Simulation summary

ordered In0.5Al0.5Sb [P-4m2]; DFT (r2SCAN); harmonic average of the effective mass of holes over crystal directions 0.124 m₀
ZnSnO2 [P4mm], at a pressure of 2 GPa; r²SCAN+rVV10; calculated minimum direct band gap 1.771 eV
TaTiN2 [P4/mmm]; DFT (r2SCAN); density of states within about 0.2 eV of the Fermi energy 0.420 states/eV per atom; average band velocity magnitude at EF 8.817 10⁵ m/s
SrAl2ZrO6 [P4/mmm], same cell size and shape as BaAl2ZrO6; mBJ; calculated minimum direct band gap 3.082 eV
Sc2Pd3Al3 [P-4m2]; DFT (PBE); density of states within about 0.2 eV of the Fermi energy 0.732 states/eV per atom
K2PdC2 [P-3m1]; rSCAN; atomic volume 23.8 A^3/atom
InGaSSe, 2D sheet, strained -0.75% along both in-plane axes; DFT (PBEsol) (remark: doubtful); ionization potential 5.61 eV
GeCSi6 [Pm], (001)-plane biaxial strain: -1.5%; GFN1-xTB (tight binding); atomic volume 18.9 A^3/atom